Q: What does HISS give for a (110) film of LaPt (about 13 Å thick, with Sc for the outermost La)?
A: The work function is 3.95 eV.